Simulation summary

## Sc3TiGa2Co6 in Immm
DFT-PBEsol results
bulk modulus: 163 GPa

## Hf2CN4 in P-3m1
MACE-MPA-0 (machine-learned potential) results
bulk modulus: 156 GPa

## V5Al in P4/mmm
DFT-PBEsol results
bulk modulus: 175 GPa

## Li6PO5I in F-43m
DFT-PBEsol results
bulk modulus: 61 GPa